Calculated properties

[HSE06] kotulskite (PdTe) (P63/mmc), +3.38% shear strain between [0001] and [1-100]: calculated bandgap = 0.0 eV [observed: unstrained PdTe (NiAs type, P63/mmc): band gap 0 eV (a metal, no gap)]
[LDA] Zn2Hf2GeO8 (C2/m): calculated bandgap = 2.7 eV
[PBEsol] RhCo7 (Fm-3m), +3% biaxial strain in the (001) plane: calculated bandgap = 0.0 eV
[CAM-B3LYP] PoAsBr (P3m1): calculated bandgap = 2.5 eV
[HSE06] La3Pd2 (I4/mmm) (remark: doubtful: it relaxed to a cell whose proportions differ from the given one's by over 8%): calculated bandgap = 0.0 eV
[r²SCAN+rVV10] IrTeBr (R3m): calculated bandgap = 1.4 eV
[M11] Cd4ZnSTeSe3 (C2), +0.8% uniaxial strain along [010]: calculated bandgap = 6.5 eV
[r²SCAN+rVV10] GeH3BCl5NSi (P2_1/m), at 1 GPa: calculated bandgap = 5.2 eV
[PBEsol] Nb4W5 (P-3m1): calculated bandgap = 0.0 eV
[HSE06] LaPdAl (C2/m): calculated bandgap = 0.0 eV
[r²SCAN0] CO2 (Pbcn), -2.25% biaxial strain in the (100) plane, other dimensions held: calculated bandgap = 9.5 eV
[HSE06] CrBiS2 (R-3m): calculated bandgap = 0.0 eV
[HSE06] AuPd2CuSn2 (P3m1), +1% uniaxial strain along [1-100]: calculated bandgap = 0.0 eV
[LDA] TiSn3SSe7 (P3m1), +1.5% biaxial strain in the (0001) plane, other dimensions held (remark: doubtful: the gap is so narrow that the bands may be crossed or inverted): calculated bandgap = 0.1 eV
[HSE06] AsAl3N3Sb (Cm), on the lattice of InAl3N3Sb: calculated bandgap = 0.0 eV
[HSE06] Li2HgSiSSe3 (Cm), Cm order with 67% unlike pairs: calculated bandgap = 2.3 eV
[PBEsol+DMFT] W5Mn3 (I4/mmm): calculated bandgap = 0.0 eV
[HSE06] NiTi (P-3), +1.12% shear strain between [0001] and [1-100]: calculated bandgap = 0.0 eV [observed: unstrained NiTi (austenite, Pm-3m): band gap 0 eV (metallic, no gap)]
[PBEsol] Pt2NiCu9 (Cmmm), +3% biaxial strain in the (001) plane: calculated bandgap = 0.0 eV
[PBEsol+DMFT] Zr3Rh2Cu (P4/mmm): calculated bandgap = 0.0 eV
[r2SCAN] ZrSnS4 (P-4m2), -2% uniaxial strain along [001]: calculated bandgap = 1.3 eV
[r2SCAN] MgZn3SeTe3 (Amm2): calculated bandgap = 1.2 eV
[rev-vdW-DF2] LaZn2GaAl (Imm2), +1% biaxial strain in the (001) plane, other dimensions held: calculated bandgap = 0.0 eV
[GW (G0W0 from r²SCAN)] Hf2SnGeO8 (Cmmm), on the lattice of Hf2TiGeO8: calculated bandgap = 4.3 eV